Simulation summary

As<sub>2</sub>Cu<sub>3</sub>Pd (P-4m2), (001) face, 5.9 Å thin film by PW91 => work function 4.7 eV